{"compound": "tin platinum selenide SnPtSe4", "space_group": "P2/m", "system": "point defect Bi_{Se} (next to 1 Pt and 2 Sn), 1 in 16", "method": "DFT (LDA)", "N(E) within ~0.4 eV of E_F [states/eV per atom]": 0.277}
{"compound": "Nb4CN2", "space_group": "I4/mmm", "method": "DFT (PBE)", "lowest zone-center optical phonon frequency (negative if imaginary) [cm^-1]": 145.8}
{"compound": "wurtzite SiGe", "system": "(11-20) surface plane, 3.9 Å film, hydrogen-capped", "method": "PET-MAD-S 1.6 (machine-learned potential)", "E_surf with the bulk solid and H2 molecules as reference states [J/m^2]": 0.314}
{"compound": "Bi4Sb4Te11Se", "space_group": "Pm", "method": "r²SCAN+D3(BJ)", "remark": "doubtful: it includes the strain energy of another functional's geometry", "ΔE_f [eV/atom]": -0.20}
{"compound": "magnesium zinc telluride MgZn2Te3", "system": "(100)-oriented film, about 11 Å thick ({110} on the underlying cubic axes), with O for the outermost Te", "method": "r²SCAN+D3(BJ)", "EA [eV]": 4.08}
{"compound": "OsFeSb3As", "space_group": "Pm", "method": "DFT (PBEsol)", "N(E) within ~0.4 eV of E_F [states/eV per atom]": 0.442}
{"compound": "BiSbTe3", "space_group": "R3m", "system": "2D form, 1 layer", "method": "PBEsol+D3(BJ)", "cleavage energy E_cl [J/m^2]": 0.80}
{"compound": "vacancy-ordered double perovskite cesium hexachloroplumbate(IV)", "system": "(110) surface plane, 7.7 Å film", "method": "PBE+D3(BJ)", "computed direct gap E_g,dir [eV]": 1.753}
{"compound": "NiPt3Pd2Au2", "space_group": "Fmm2", "method": "MACE-MPA-0 (machine-learned potential)", "Hill-averaged shear modulus G_H [GPa]": 46.03, "Young's modulus (Voigt–Reuss–Hill average) [GPa]": 126.9, "Γ-point frequency of the computational cell's topmost phonon branch [cm^-1]": 191.6, "mixing energy relative to Pt2PdAu and Ni2PdAu in the Pmm2 structure [meV atom⁻¹]": -7.881}
{"compound": "LiBSe2", "space_group": "P3m1", "system": "(11-20) surface plane, 8.8 Å film", "method": "DFT (PBE)", "ionization energy [eV]": 4.40}
{"compound": "mercury zinc telluride HgZnTe2", "space_group": "R3m", "system": "(11-20) surface plane, 9.1 Å film", "method": "revPBE", "computed electronic band gap [eV]": 1.26}
{"compound": "Be3ZnSTeSe2", "space_group": "Cm", "method": "RPBE", "ΔE_f [eV/atom]": -0.55}